Zr8ON8 in P3m1, trigonal / r2SCAN / formation energy from the elements -1.95 eV atom⁻¹
BeAl2GeN4 in Pc, monoclinic / r2SCAN / net magnetic moment μ 0.00 μB per atom
Sr3Nb2O7 in Cmcm / r2SCAN / calculated density 5.55 g/cm^3 / formation energy with respect to competing phases 11 meV/atom / cohesive energy of the solid 6.25 eV atom⁻¹ / DOS at E_F 0.22 per eV per atom
KLu2Sc3Ir4Au2 in P4/mmm, tetragonal / r2SCAN / calculated density 12.15 g/cm^3 / cohesive energy of the solid 5.66 eV atom⁻¹ / DOS at E_F 0.281 per eV per atom
CaBi7V8O32 in P1, triclinic / HSE06 / calculated band gap E_g 1.23 eV
MgHgGeTe4 in I-4, tetragonal / HSE06 / calculated band gap E_g 1.39 eV
TiGe2O6 in P4_2/mnm, tetragonal / r2SCAN / mean atomic volume 9.7 Å³ per atom
CuZnScS3 in R3m, rhombohedral / r2SCAN / calculated minimum direct band gap 1.67 eV
PrPd3Be2 in Pnma, orthorhombic / r2SCAN / calculated density 8.35 g/cm^3 / formation energy with respect to competing phases 125 meV/atom / DOS at E_F 0.28 per eV per atom
VNi14Si in P4/mmm, tetragonal / r2SCAN / formation energy from the elements -0.13 eV atom⁻¹
Ra2PbO4 in I4/mmm, tetragonal / HSE06 / calculated band gap E_g 2.30 eV
Ag8Ru8O27 in P-4m2, tetragonal, point defect V_O[0] / r2SCAN / change in net magnetic moment per vacancy 0.00 μB